Computed values

## diamond cubic Si (Fd-3m), (Sb$_{\mathrm{Si}}$ + Se$_{\mathrm{Si}}$) complex, in its lowest form at each charge
DD-r2SCAN results
remark: the pair may not be bound
E(2+/+) - E$_{VBM}$: 0.02 eV
d(E$_T$ − E$_V$)/dp, +2/+1 level: -13 meV/GPa
d[E$_C$ − ε(+2/+1)]/dP: -4 meV/GPa

## cubic ordered AlSb$_{0.125}$As$_{0.875}$ (F-43m), I$_{\mathrm{Sb}}$ defect, an ordered alloy
DD-RSH-CAM results
remark: a less sure level; may be too deep; a charge may not be stable
E(2+/+) - E$_{VBM}$: 1.40 eV
E$_{CBM}$ - E(2+/+): 0.38 eV
E(+/0) - E$_{VBM}$: 1.43 eV
E$_{CBM}$ - E(+/0): 0.35 eV

## zinc-blende BN, (Be$_{\mathrm{B}}$ + V$_{\mathrm{B}}$) complex, in its lowest form at each charge
DD-r2SCAN results
remark: the spin is unsure; the pair may not be bound; not checked against measurements
E(0/−) - E$_{VBM}$: 1.38 eV
d(E$_T$ − E$_V$)/dp, 0/-1 level: -6 meV/GPa
d[E$_C$ − ε(0/-1)]/dP: 10 meV/GPa

## orthorhombic Sb2Se3 (Pnma), B on Se's site, on the 4c site with 5 Sb neighbours at a mean 3.00 Å
DD-RSH-CAM results
E(3+/+) - E$_{VBM}$: 0.98 eV
E$_{CBM}$ - E(3+/+): 0.40 eV
E(+/−) - E$_{VBM}$: 1.03 eV
E$_{CBM}$ - E(+/−): 0.34 eV
E(−/3−) - E$_{VBM}$: 1.04 eV
E$_{CBM}$ - E(−/3−): 0.33 eV